Calculated properties

formula	symmetry	method	elastic constant C33 [GPa]	elastic constant C44 [GPa]	elastic constant C66 [GPa]
diopside (CaMgSi2O6)	C2/c	r²SCAN+rVV10	285	84.6	81.8